{"formula": "Au₂BaF₈", "sg": "I4̄", "xc": "DFT (r2SCAN)", "remark": "signs depend on the cell's orientation", "piezoelectric stress coefficient (e14) [C/m²]": -0.13, "piezoelectric stress coefficient (e15) [C/m²]": -0.01, "piezoelectric stress coefficient (e31) [C/m²]": -0.01, "piezoelectric stress coefficient (e36) [C/m²]": -0.28}
{"formula": "BaAg2SiSe2S2", "sg": "C2", "xc": "r2SCAN+rVV10 and r2SCAN", "remark": "signs depend on the cell's orientation", "piezoelectric stress coefficient (e34) [C/m²]": -0.01, "piezoelectric stress coefficient (e36) [C/m²]": -0.15}
{"formula": "O₃SZn₄", "sg": "I4̄2m", "xc": "DFT (r2SCAN)", "remark": "signs depend on the cell's orientation", "piezoelectric stress coefficient (e14) [C/m²]": -0.65, "piezoelectric stress coefficient (e36) [C/m²]": -0.62}
{"formula": "C5H4MnN2O5", "sg": "P21", "xc": "r2SCAN+rVV10 and HSE06", "remark": "signs depend on the cell's orientation", "piezoelectric stress coefficient (e14) [C/m²]": -0.01, "piezoelectric stress coefficient (e16) [C/m²]": 0.04, "piezoelectric stress coefficient (e21) [C/m²]": 0.11, "piezoelectric stress coefficient (e22) [C/m²]": 0.17, "piezoelectric stress coefficient (e23) [C/m²]": -0.08, "piezoelectric stress coefficient (e25) [C/m²]": 0.04}
{"formula": "CrCu₂S₄", "sg": "I4̄2m", "xc": "r2SCAN+rVV10 and r2SCAN", "remark": "signs depend on the cell's orientation", "piezoelectric stress coefficient (e14) [C/m²]": -0.08, "piezoelectric stress coefficient (e36) [C/m²]": 0.04}
{"formula": "HLiO₃PTl", "sg": "C2", "xc": "r2SCAN+rVV10 and r2SCAN", "remark": "signs depend on the cell's orientation", "piezoelectric stress coefficient (e34) [C/m²]": -0.08, "piezoelectric stress coefficient (e36) [C/m²]": 0.01}
{"formula": "Ga₄Se₇Sn", "sg": "Pc", "xc": "r2SCAN+rVV10 and r2SCAN", "remark": "signs depend on the cell's orientation", "piezoelectric stress coefficient (e31) [C/m²]": -0.04, "piezoelectric stress coefficient (e32) [C/m²]": 0.19, "piezoelectric stress coefficient (e33) [C/m²]": -0.07, "piezoelectric stress coefficient (e35) [C/m²]": -0.10}
{"formula": "CuAlTeS", "sg": "Cc", "xc": "DFT (r2SCAN)", "remark": "signs depend on the cell's orientation", "piezoelectric stress coefficient (e31) [C/m²]": -0.01, "piezoelectric stress coefficient (e32) [C/m²]": 0.02, "piezoelectric stress coefficient (e33) [C/m²]": 0.01, "piezoelectric stress coefficient (e35) [C/m²]": 0.00}
{"formula": "monoclinic Bi₄O₁₂Ti₃", "xc": "DFT (r2SCAN)", "remark": "signs depend on the cell's orientation", "piezoelectric stress coefficient (e31) [C/m²]": -2.38, "piezoelectric stress coefficient (e32) [C/m²]": -3.71, "piezoelectric stress coefficient (e33) [C/m²]": -5.17, "piezoelectric stress coefficient (e35) [C/m²]": 0.14}
{"formula": "BiCaLaO₆Sr", "sg": "Pc", "xc": "DFT (r2SCAN)", "remark": "signs depend on the cell's orientation", "piezoelectric stress coefficient (e11) [C/m²]": 0.26, "piezoelectric stress coefficient (e12) [C/m²]": 0.11, "piezoelectric stress coefficient (e13) [C/m²]": -0.05, "piezoelectric stress coefficient (e15) [C/m²]": 0.11, "piezoelectric stress coefficient (e24) [C/m²]": -0.17, "piezoelectric stress coefficient (e26) [C/m²]": -0.01}
{"formula": "AgTbTe₂", "sg": "P4̄2₁m", "xc": "r2SCAN+rVV10 and r2SCAN", "remark": "signs depend on the cell's orientation", "piezoelectric stress coefficient (e14) [C/m²]": -0.11, "piezoelectric stress coefficient (e36) [C/m²]": -0.63}
{"formula": "C₄H₆CuO₅", "sg": "Pmn2₁", "xc": "r2SCAN+rVV10 and HSE06", "remark": "signs depend on the cell's orientation", "piezoelectric stress coefficient (e15) [C/m²]": 0.16, "piezoelectric stress coefficient (e24) [C/m²]": 0.04, "piezoelectric stress coefficient (e31) [C/m²]": 0.23, "piezoelectric stress coefficient (e32) [C/m²]": 0.00, "piezoelectric stress coefficient (e33) [C/m²]": 0.12}
{"formula": "BaGa₂GeSe₆", "sg": "P1", "xc": "r2SCAN+rVV10 and r2SCAN", "remark": "signs depend on the cell's orientation", "piezoelectric stress coefficient (e31) [C/m²]": -0.07, "piezoelectric stress coefficient (e32) [C/m²]": -0.04, "piezoelectric stress coefficient (e33) [C/m²]": -0.43, "piezoelectric stress coefficient (e34) [C/m²]": -0.25, "piezoelectric stress coefficient (e35) [C/m²]": -0.06, "piezoelectric stress coefficient (e36) [C/m²]": -0.15}
{"formula": "C₆H₁₅BrN₃NaO₃", "sg": "P31c", "xc": "r2SCAN+rVV10 and r2SCAN", "remark": "signs depend on the cell's orientation", "piezoelectric stress coefficient (e11) [C/m²]": 0.00, "piezoelectric stress coefficient (e15) [C/m²]": -0.03, "piezoelectric stress coefficient (e31) [C/m²]": 0.01, "piezoelectric stress coefficient (e33) [C/m²]": 0.00}
{"formula": "GeNa₂O₄Zn", "sg": "Pc", "xc": "DFT (r2SCAN)", "remark": "signs depend on the cell's orientation", "piezoelectric stress coefficient (e11) [C/m²]": 0.95, "piezoelectric stress coefficient (e12) [C/m²]": -0.32, "piezoelectric stress coefficient (e13) [C/m²]": -0.54, "piezoelectric stress coefficient (e15) [C/m²]": 0.02, "piezoelectric stress coefficient (e24) [C/m²]": -0.03, "piezoelectric stress coefficient (e26) [C/m²]": -0.32}
{"formula": "SiTe", "sg": "C2", "xc": "r2SCAN+rVV10 and r2SCAN", "remark": "signs depend on the cell's orientation", "piezoelectric stress coefficient (e14) [C/m²]": 0.04, "piezoelectric stress coefficient (e16) [C/m²]": -0.28, "piezoelectric stress coefficient (e21) [C/m²]": -0.41, "piezoelectric stress coefficient (e22) [C/m²]": -0.51, "piezoelectric stress coefficient (e23) [C/m²]": -0.10, "piezoelectric stress coefficient (e25) [C/m²]": 0.02}